DFT results

rhombohedral YPd$_{4}$CuIn$_{2}$ intermetallic in R$\bar{3}$m by r²SCAN -> Im ε$_{inter}$ at ħω = 3 eV 10, Im ε$_{inter}$ at ħω = 5 eV 5.0